{"formula": "CH4 on an amorphous SiO2 film surface with [OH] = 4.1 nm⁻²", "case": "undissociated, 0.69 molecules/nm²", "xc": "r²SCAN+rVV10", "remark": "one small patch, and a learned potential made the glass; the surface is metastable, as it has a lower form", "net Bader charge on the adsorbate [e]": 0.02, "vacuum level shift on adsorption [eV]": -0.02}
{"formula": "amorphous In-Ga-Zn oxide (In:Ga:Zn = 1:4:1)", "case": "O atom (neighbours Ga at 1.84 Å (which has 5 O), Ga at 2.09 Å (6 O), In at 2.20 Å (5 O), Ga at 2.25 Å (4 O); 2.43 Å from the defect) at an O vacancy (charge 0; the missing O was bonded to 3 Ga; nearest metals Ga at 1.5 Å, Ga at 1.7 Å, Ga at 2.3 Å, Ga at 3.1 Å and Zn at 3.1 Å)", "xc": "r²SCAN ΔSCF", "remark": "not checked against measurements; a learned potential made the glass", "core-level O 1s binding-energy shift (relative to its element's mean in the defect-free film) [eV]": -0.29}
{"formula": "Ta at the (11-21)[1-100] symmetric tilt grain boundary in hcp Ru", "case": "boundary loaded with 1.19 solute atoms per nm²", "xc": "DFT (r2SCAN)", "remark": "this method missed its lab check", "segregation energy from its most stable site in bulk Ru (negative if bound) (most stable site) [eV]": -0.34}
{"formula": "Ge dangling bond (backed by three O) with added F near the interface of nitrided GeO2 on Ge(001)", "case": "distance from interface 1 into the amorphous GeO2: 5.1 Å", "xc": "HISS", "remark": "one site in one model; shallow levels aren't counted; a lower structure may be missing", "stable charge across the gap of Ge [e]": 0.00}
{"formula": "Ga2O3 in the amorphous state", "case": "H atom (neighbours Ga at 1.63 Å (which has 4 O), Ga at 1.95 Å (4 O); nearest O at 2.38 and 2.40 Å) at an O vacancy holding two H (charge +2; as one H on metal and a hydroxyl; the missing O was bonded to 3 Ga; nearest metals Ga at 1.8 Å, Ga at 1.9 Å, Ga at 2.2 Å, Ga at 2.8 Å and Ga at 2.9 Å)", "xc": "HSE06 on r²SCAN geometries", "remark": "such values missed their lab check, which had only other elements; a learned potential made the glass", "quadrupole coupling C_Q of ²H [MHz]": 0.059, "field-gradient asymmetry η": 0.55}
{"formula": "BCl3 on the bare Ta-terminated θ-TaN(0001) surface", "case": "undissociated, 1.12 molecules/nm²", "xc": "r²SCAN+rVV10", "remark": "the surface is metastable, as it has a lower form; at best metastable, as a reacted form is lower in r2SCAN+rVV10", "deformation energy of the surface [eV]": 0.22, "deformation energy of the adsorbate [eV]": 2.11, "interaction energy of the deformed adsorbate and surface [eV]": -5.17, "nonlocal dispersion term of the adsorption energy [eV]": -0.51, "zero-point energy change on adsorption [eV]": -0.01, "highest harmonic wavenumber of the adsorbate [cm-1]": 566}
{"formula": "free-standing (100) slab of antipolar orthorhombic (Pbca) Hf0.5Zr0.5O2 with 6 cation layers", "case": "orientation given in the axes of a 10.0 × 5.2 × 5.1 Å cell, Hf planes alternating with Zr planes, 1 H2O per surface, in-plane cell area 27 Å²", "xc": "HSE06 on r²SCAN+rVV10 geometries", "remark": "not checked against measurements", "energy relative to the bulk monoclinic (P21/c) phase and free H2O at 0 K [meV per cation]": 275.2, "energy of the crystal that it was cut from relative to the bulk monoclinic (P21/c) phase [meV per cation]": 55.4}
{"formula": "gaseous As(SH)2", "case": "name: bis(sulfanyl)arsenic", "xc": "binary-encounter-Bethe (BEB) theory on Hartree-Fock orbitals with an ωB97M-V threshold", "remark": "not checked against measurements", "electron-impact ionization rate coefficient (Maxwellian electrons, kT = 2 eV) [m³/s]": 7.2e-16, "electron-impact ionization rate coefficient (Maxwellian electrons, kT = 3 eV) [m³/s]": 4.5e-15, "electron-impact ionization rate coefficient (Maxwellian electrons, kT = 5 eV) [m³/s]": 2.4e-14, "electron-impact ionization rate coefficient (Maxwellian electrons, kT = 10 eV) [m³/s]": 1e-13}
{"formula": "AsH3⁺ + GaH + 2e⁻ fragmentation channel of gas-phase GaH(AsH3) under electron impact", "xc": "r²SCAN-D4//ωB97X-D3(BJ)", "remark": "not checked against measurements", "thermochemical threshold energy at 0 K [eV]": 9.96}
{"formula": "gas-phase dissociation HfCl(OMe)⁺ → Hf(OMe)⁺ + Cl", "xc": "ωB97M-V//ωB97X-D3(BJ)", "remark": "not checked against measurements", "dissociation energy at 0 K [eV]": 4.38}
{"formula": "amorphous InGaZnO4 with 6.9 OH/nm²", "case": "reaction O-[C3H9Si]* + HfCl4 → O-HfCl3* + [C3H9Si]Cl at a full inhibitor layer of (dimethylamino)trimethylsilane (bound by SiMe3(NMe2) + H* → SiC3H9* + C2H7N; 3.4 per nm²), less one molecule per cell,, 1.16 nm² surface unit cell, gas-phase pressure of 10 Pa", "xc": "transition-state theory on optB88-vdW//r²SCAN+rVV10", "remark": "not checked against measurements; includes a rearrangement of the surface; one patch of a glass that a learned potential made; the slab has a lower form; with estimated vibrations", "log10 of the net rate per site in s⁻¹, ignoring competing reactions (150 °C)": -8.0, "log10 of the net rate per site in s⁻¹, ignoring competing reactions (250 °C)": -6.7, "log10 of the net rate per site in s⁻¹, ignoring competing reactions (350 °C)": -5.7}
{"formula": "Ni substituting for Al at the Σ3 (111)[1-10] symmetric tilt grain boundary in CsCl-type NiAl", "case": "1.76 solute atoms per nm²", "xc": "LAK + Landauer transport", "remark": "the same calculation in r2SCAN missed its lab check on pure metals' clean boundaries; may not be converged", "specific resistance added to the clean boundary's [fΩ m²]": 0.25, "specific resistance [fΩ m²]": 0.967, "mean electron reflection probability [%]": 51.0, "Landauer conductance per area [×10¹⁵ S/m²]": 0.5273}
{"formula": "regular O atom near the a-Al2O3/a-InGaZn4O7 interface", "case": "5.1 Å into the amorphous Al2O3 from interface 2, total charge +1, reaction: O-H → H on another O, sought towards the channel's middle", "xc": "DFT (r2SCAN)", "remark": "one path at one site in one model; not checked against measurements", "forward barrier [eV]": 1.60}
{"formula": "bare W(110)", "case": "reaction HfCl4 → HfCl4* (between the inhibitors) at a full inhibitor layer of (dimethylamino)trimethylsilane (bound by SiMe3(NMe2) → SiC5H14N* + ½ H2; 2.0 per nm²), 1.48 nm² cell", "xc": "rev-vdW-DF2//r²SCAN+rVV10", "remark": "not checked against measurements; the inhibitors move aside, over an unknown barrier", "reaction energy (from the separated reactants to the adsorbed products) [eV]": -1.43}
{"formula": "titanium carbide (TiC)", "sg": "#225", "case": "(111) cleavage, cleavage between adjacent C and Ti planes spaced 1.25 Å apart", "xc": "DFT (r2SCAN)", "remark": "r2SCAN probably overstates the clean faces' magnetism", "rigid separation energy (at a rigid opening of 0.15 Å) [J/m²]": 0.284, "rigid separation energy (at a rigid opening of 0.3 Å) [J/m²]": 1.016, "rigid separation energy (at a rigid opening of 0.45 Å) [J/m²]": 2.035, "rigid separation energy (at a rigid opening of 0.6 Å) [J/m²]": 3.199, "rigid separation energy (at a rigid opening of 0.69 Å) [J/m²]": 3.923, "rigid separation energy (at a rigid opening of 0.8 Å) [J/m²]": 4.805}
{"formula": "silicon (Si)", "sg": "#227", "case": "Sb_Si at the perfect screw dislocation, Burgers vector 1/2⟨110⟩, line along ⟨110⟩, core structure: glide set, reconstructed with a double period, one defect per 15.4 Å of line", "xc": "HSE06 on r²SCAN geometries", "remark": "the same calculation in r2SCAN missed its lab check", "binding energy to the dislocation (positive if they attract, Fermi level 0.22 eV above the valence band) [eV]": 0.26, "binding energy to the dislocation (positive if they attract, Fermi level 0.95 eV above the valence band) [eV]": 0.26}